Q: What does r2SCAN-D4//rev-vdW-DF2 give for gaseous K4(OSiMe3)4 in the saturated vapor over solid K4(OSiMe3)4 (molecular crystal, space group F-43c, 2 formula units per primitive cell) (remark: the same calculation in rev-vdW-DF2 missed its lab check on differences between like compounds; melting and decomposition are ignored; this method overstates metal-organics' vapor pressures, on average over tenfold)?
A: The mole fraction at the temperature giving a vapor pressure of 1 Torr is 1.

Q: What does r2SCAN-D4//rev-vdW-DF2 give for gaseous HfC14H28O5 in the saturated vapor over solid Hf2(acac)2(OiPr)6 (molecular crystal, space group P-1, 1 formula unit per primitive cell, hypothetical packing copied from the Zr analogue) (remark: the same calculation in rev-vdW-DF2 missed its lab check on differences between like compounds; melting and decomposition are ignored; this method overstates metal-organics' vapor pressures, on average over tenfold)?
A: The mole fraction at the temperature giving a vapor pressure of 1 Torr is 9.1e-06.

Task: estimate the rev-vdW-DF2 result for gaseous AlC7H23N2Si2 in the saturated vapor over solid Al2(hmds)2(Me)2(NH2)2 (molecular crystal, space group P21/c, 2 formula units per primitive cell, hypothetical packing copied from the Ga analogue) (remark: this method missed its lab check on differences between like compounds; melting and decomposition are ignored; this method overstates metal-organics' vapor pressures, on average over tenfold; a very soft mode may overstate the entropy and pressure; this functional's sublimation energies depend on the pseudopotentials).
Answer: mole fraction at the temperature giving a vapor pressure of 1 Torr 7.4e-05

Task: estimate the PBE0-D4//rev-vdW-DF2 result for gaseous VF5 in the saturated vapor over solid VF5 (chain structure, space group Pnma, 8 formula units per primitive cell) (remark: the same calculation in rev-vdW-DF2 missed its lab check on differences between like compounds; melting and decomposition are ignored).
Answer: mole fraction at the temperature giving a vapor pressure of 1 Torr 1